Calculated properties

With SCAN, we obtain for the (110) facet of zinc-blende CuCl (11.5 Å film) (remark: doubtful: the cells may differ in a second way, such as a distortion that only some of them made, so their differences needn't come from the stated change) an ionization potential of 5.54 eV.

Calculations on a two-dimensional crystal of SiP with r²SCAN+D3(BJ) yield an ionization potential of 5.98 eV.

Calculations on the (100) facet of GaLiSSe [#31] (3.9 Å film) with DFT (PBEsol) yield an ionization potential of 6.02 eV.

Calculations on a two-dimensional crystal of HfSSe [#11] (1 layer) with HSE06@PBE yield an ionization potential of 6.25 eV.

With DFT (PBEsol), we obtain for the (110) facet of tetragonal VLaO4 [#141] (7.9 Å film) an ionization potential of 7.17 eV.

With optB88-vdW, we obtain for the (11-20) facet of alpha-GeTe [#160] (12.5 Å film) an ionization potential of 4.68 eV.

Calculations on a two-dimensional crystal of Sn2ZrHfS8 [#6] (2 layers) with rev-vdW-DF2 yield an ionization potential of 6.82 eV.

Calculations on the (001) facet of pyrite-type HAlO2 (7.1 Å film) with DFT (PBEsol) yield an ionization potential of 6.94 eV.

Calculations on the (010) facet of Ge2N2O [#36] (11.7 Å film) with DFT-LDA yield an ionization potential of 6.93 eV.

Calculations on the (11-20) facet of HfAlN2F [#187] (10.0 Å film) with DFT (PBE) yield an ionization potential of 4.34 eV.

Calculations on the (001) facet of RbF [#225] (13.7 Å film) with DFT (PBE) yield an ionization potential of 5.64 eV.

With DFT (PBEsol), we obtain for a two-dimensional crystal of Ge3H an ionization potential of 4.45 eV.

Calculations on the (101) facet of Mg4SiGe [#123] (14.5 Å film) with r2SCAN meta-GGA yield an ionization potential of 3.33 eV.

With rVV10, we obtain for a two-dimensional crystal of BiI3-type FeCl3 (2 layers) (remark: not the ground state) an ionization potential of 7.26 eV.

With revPBE, we obtain for the (010) facet of TaLuO4 [#7] (10.1 Å film) an ionization potential of 7.05 eV.

With HSE06@PBE, we obtain for the (11-20) facet of ZnHgS2 [#156] (7.9 Å film) an ionization potential of 6.59 eV.

Calculations on a sheet of SnGeO2 with HSE06 hybrid DFT yield an ionization potential of 6.08 eV.

Calculations on the (110) surface of Mg3ZnO4 [P4/mmm] (8.5 Å film) with DFT (PBEsol) yield an ionization potential of 4.85 eV.

Calculations on a two-dimensional crystal of PtHfS4 [#10] (1 layer) with rev-vdW-DF2 yield an ionization potential of 6.11 eV.

With DFT (PBE), we obtain for the (11-20) facet of AlScN2 [#166] (7.6 Å film) an ionization potential of 3.69 eV.

With DFT (PBEsol), we obtain for a two-dimensional crystal of Mg2CaI6 an ionization potential of 6.43 eV.

With DFT (PBEsol), we obtain for the (010) facet of Ga5P4As [#8] (7.8 Å film) an ionization potential of 5.28 eV.

With WC, we obtain for a (100) thin film of Y2O3 (about 11 Å thick, with Se for the outermost O) an ionization potential of 4.70 eV.

Calculations on a two-dimensional crystal of ZnCdCl4 with revPBE yield an ionization potential of 7.81 eV.